First-principles data

r2SCAN+rVV10 predicts that a shorted capacitor of polar (Pca21) Hf0.5Zr0.5O2 (001) between Ag(111) electrodes (8 cation planes thick, ordered alloy, fcc Ag strained to fit the film, abrupt single-domain model, polarization counted from cubic fluorite) (remark: not checked against measurements) has an out-of-plane zero-field polarization of the structure at the film center, relative to cubic fluorite of 60.0 μC cm⁻², an electric flux density D at mid-thickness of the film of 60.6 μC cm⁻², a perpendicular strain ε⊥ at the centre of the film, measured from bulk with the same in-plane lattice of -0.3 % and an average out-of-plane polar off-centering of cations relative to anions in the bulk of 0.29 angstrom.

HSE06 on r2SCAN geometries predicts that an O atom (bonded to 2 In and 1 Ga at 1.85 to 2.14 Å) in amorphous In-Ga-Zn oxide (In:Ga:Zn = 3:1:2) (defect-free, quenched sample 1) (remark: such values missed their lab check; a learned potential made the glass) has a ¹⁷O quadrupolar coupling constant C_Q of 5.12 MHz.

rev-vdW-DF2//r2SCAN+rVV10 predicts that SiH2(NHtBu)2 adsorbed on β-Si3N4(0001) with 6.0 F and 6.0 NH per nm² (coverage 0.67 per nm², intact) (remark: not checked against measurements) has an adsorbate binding energy Eb (more negative = stronger binding) of -0.60 eV.

RPBE on rescaled r2SCAN geometries predicts that a freestanding [10-10]-oriented nanowire, 0.45 nm in diameter, of hexagonal niobium disilicide (No. 180) (9 atoms per repeat, as Nb3Si6, 300 K, current along the wire) (remark: not checked against measurements; partly reconstructed from the ideal cut) has a ballistic conductance Gb with EF shifted by -0.2 eV of 1.92 G₀, a ballistic conductance Gb with EF shifted by -0.1 eV of 2.34 G₀, a ballistic conductance Gb with EF shifted by +0.1 eV of 1.15 G₀ and a ballistic conductance Gb with EF shifted by +0.2 eV of 1.99 G₀.

PBEsol on HSE06 geometries predicts that Hf-site Al neighboring an O vacancy in m-hafnium dioxide (charge +2, spin 1/2, on the O site with 3 Hf at a mean 2.08 Å, about C1 symmetry, nucleus: O with 3 Hf at 2.02 to 2.21 Å, 2.56 Å from the atom with the most spin) has an isotropic ¹⁷O hyperfine constant A_iso of -11.8 MHz, an anisotropic ¹⁷O hyperfine coupling constant b (A∥ = a + 2b) of -12.8 MHz, a ¹⁷O CQ of -1.43 MHz and an atomic spin population (Voronoi partitioning) of 0.079 electrons.

rev-vdW-DF2 gives the Al(CH₃)₂Cl adsorbate on Cu(111) (remark: this method missed its lab check on binding energies) a G_ads (harmonic), 10 Pa, 200 °C of 0.27 eV, a G_ads (harmonic), 10 Pa, 300 °C of 0.52 eV and a G_ads (harmonic), 10 Pa, 400 °C of 0.78 eV.

ωB97M-V//ωB97X-D3(BJ) predicts that the gas-phase dissociation MgH(vinyl) → Mg(vinyl) + H (remark: not checked against measurements) has a ΔE_diss(0 K) of 3.07 eV.

DD-PBE0 + transition-state theory with r2SCAN prefactors predicts that oxygen vacancy (V_O) in amorphous indium gallium zinc oxide with In:Ga:Zn = 1:1:4 (mean over samples) (remark: a learned potential made the glass; not checked against measurements) has an Arrhenius activation energy of the defect diffusivity (q = +2, 100–400 °C) of 1.57 eV.